Simulation summary

Crystal & Space group & Case & Theory & Remark & Result \\
\hline
Zn and Ge co-doped wurtzite AlN (4.17% and 4.17% of cation sites, respectively) & - & stress-free, one quasi-random Al44Zn2Ge2N48 cell & DFT-LDA & the same calculation in r2SCAN+rVV10 missed its lab check & high-frequency dielectric constant perpendicular to the c axis 4.57; electronic contribution-only relative permittivity ε$_{∞}$,33, 3 ∥ c 4.79 \\
clean Ge(001)-2×1 & - & reaction AsH2C(CH3)3(g) → AsHC(CH3)3* + H* (dissociative adsorption) at neighbouring atoms of two dimers in one row (bare Ge and bare Ge), 2.56 nm² cell & transition-state theory on RPBE//r2SCAN+rVV10 & r2SCAN+rVV10 missed its lab check on barriers & log10 of the surface reaction rate constant in s⁻¹, starting from the adsorbed state, at 300 °C 7.5; log10 of the surface reaction rate constant in s⁻¹, starting from the adsorbed state, at 400 °C 8.3; log10 of the surface reaction rate constant in s⁻¹, starting from the adsorbed state, at 500 °C 8.9 \\
amorphous-phase InGaZnO$_{4}$ & - & In atom (neighbours O at 2.11, 2.11, 2.13, 2.14 and 2.14 Å; nearest metal Ga at 2.98 Å; 2.37 Å from the defect) at an O vacancy (charge +1; the missing O was bonded to 3 In and 1 Zn; nearest metals In at 2.1 Å, In at 2.3 Å, In at 2.4 Å, Zn at 2.4 Å and Zn at 3.0 Å) & HSE06 on r2SCAN geometries & not checked against measurements; a learned potential made the glass; it may ionize in a larger cell; this method's Ga and In couplings were 30 to 70% too small in two measured radicals; the isotropic part lacks core polarization; this form is never the stable one in HSE06 & ¹¹⁵In isotropic hyperfine coupling constant 287 MHz; principal hyperfine parameter A$_{ii}$ of ¹¹⁵In (smallest in magnitude) 275 MHz; ¹¹⁵In hyperfine interaction along the principal axis of second-strongest coupling 276 MHz; principal hyperfine parameter A$_{ii}$ of ¹¹⁵In (largest in magnitude) 310 MHz \\
Ti6 cluster on freestanding monolayer MoS$_{2}$ with one in 16 top S atoms missing & - & lowest form found, unreacted with the surface & r2SCAN+rVV10 & this method missed its lab check; each separated part has a vacancy of its own; rests on an intact structure that is metastable against reacting with the surface; the flat form isn't level & energy released per atom when isolated adatoms aggregate into the cluster (positive if exothermic) -1.32 eV; energy to remove one atom from the cluster as an isolated adatom -1.35 eV; dissociation energy into adsorbed 4-atom and 2-atom clusters -0.66 eV; dissociation energy into adsorbed 3-atom and 3-atom clusters -0.16 eV \\
amorphous In-Ga-Zn oxide (In:Ga:Zn = 1:2:1) & - & O atom (bonded to 2 In and 2 Zn; 3.46 Å from the defect) at interstitial H (charge -1; as H on metal; nearest metals Zn at 1.5 Å, Ga at 2.1 Å, In at 3.3 Å, Zn at 3.4 Å and Ga at 3.5 Å) & LAK on r2SCAN geometries & such values missed their lab check; a learned potential made the glass; usually not the lowest form at this charge; includes a lasting rearrangement of the glass; the sign means little, as η is near 1 & NQCC C_Q for ¹⁷O 2.51 MHz \\
Ce-substituted Pca2₁ HfO$_{2}$, 6.25% of cation sites & - & (001) film at 0% biaxial strain, one quasi-random Hf30Ce2O64 cell, uniform polarization reversal through the tetragonal structure & DFT (PBEsol) & not checked against measurements & energy barrier for polarization reversal 68.5 meV per formula unit; ΔE between final and initial polarization states, E$_{final}$ − E$_{initial}$, with dopants kept on their original sites 2.8 meV per formula unit; P$_{sp}$ (half the switching charge along c) 51.7 μC/cm2 \\
the gas-phase dissociative ionization e⁻ + RuF(CO) → RuF⁺ + CO + 2 e⁻ & - & - & PBE0-D3(BJ)//ωB97X-D3(BJ) & not checked against measurements & thermochemical threshold at 0 K 10.39 eV \\
ZnTe & F-43m, cubic & Si$_{i}$ & DD-RSH-CAM & - & d$_{min}$(Si–Zn), q = +2 2.82 Å; d$_{min}$(Si–Zn), q = 0 2.31 Å \\